First-principles data

cubic lithium vanadium fluoride (LiVF₆) (Fm3̄m) by DFT-r2SCAN → a-axis length 7.566 Å, crystal density 2.636 g/cm³, average nearest-neighbor distance 1.807 Å
Sb8Te5S7 (Pm) by rVV10 → max. Γ phonon freq. (computed cell) 286.3 cm⁻¹, ΔE_mix vs. Pnma Sb₂S₃ and Pnma Sb₂Te₃ 36.38 meV/atom, hole effective mass (harmonic mean over directions) 0.623 m₀
Sc4Zr2Pd5Pt (C2/m) by DFT-PBEsol → N(E) within ~0.4 eV of EF 0.586 states/eV per atom, Hill shear modulus 39.96 GPa, Young's modulus (Voigt–Reuss–Hill average) 108.8 GPa, max. Γ phonon freq. (computed cell) 232.0 cm⁻¹, polycrystalline Poisson's ratio ν (Hill average) 0.361, longitudinal wave velocity of the polycrystalline aggregate 4.731 km s⁻¹
rhombohedral Hf-Mo-Pt compound Hf₂Mo₃Pt (R3̄m) by HSEsol → lowest optical-branch frequency at the BZ center (negative for an imaginary mode) 86.16 cm⁻¹
Nb2CoIr3 (R-3m) by DFT-PBEsol → a-axis length 5.123 Å, c 11.74 Å, crystal density 15.33 g/cm³, average nearest-neighbor distance 2.585 Å
BaLaPd2P2 (P-3m1), at 1.5 GPa by DFT-r2SCAN → volume 22 Å^3/atom
rhombohedral scandium gallium aluminum nitride (Sc₃GaAlN₅) (R3m), +1.5% uniaxial strain along [0001] by HSEsol → computed band-gap energy 3.3 eV
triclinic Al2 Mn1 S2 Se2 (P1) by M08-HX → computed band-gap energy 5.5 eV
CdInGaSe2Te2 (C2), -2.4% uniaxial strain along [001] by MACE-MPA-0 (machine-learned potential) → volume 32 Å^3/atom
tetragonal Al4 As1 Sb3 (I4̄2m) by DFT-PBEsol (remark: doubtful) → average ε∞ 11.59, directionally averaged lattice thermal conductivity κL at 300 K 29.14 W m⁻¹ K⁻¹, κL (⊥ c, 300 K) 30.60 W m⁻¹ K⁻¹, c-axis component of the lattice thermal conductivity tensor at 300 K 26.23 W m⁻¹ K⁻¹, lattice thermal conductivity (κxx + κyy + κzz)/3 at 300 K with one isotope per element 29.64 W m⁻¹ K⁻¹, n∞ (orientational average) 3.404
LuScNb2O8 (I-4m2) by DFT-r2SCAN (remark: without LO-TO splitting) → highest-frequency Γ mode without LO–TO splitting 937 cm⁻¹
TeSe2 (C2), -0.8% uniaxial strain along [010] by HSE06+D3 (remark: without LO-TO splitting) → highest-frequency Γ mode without LO–TO splitting 238 cm⁻¹
monoclinic C1 Ga3 Ge1 N3 (Pm), on the lattice of Ga3SiCN3 by DFT-r2SCAN → total (electronic + ionic) dielectric constant 10
orthorhombic S1 Se1 Te2 Zr2 (Imm2) by DFT-PBEsol → E_f -1.0 eV/atom
rhombohedral Mg2 S1 Se1 (R3̄m), -1% biaxial strain in the (0001) plane by MN12-SX → computed band-gap energy 3.4 eV
monoclinic Re1 Se1 Te1 (Pm) by rVV10 → E_f 0.0 eV/atom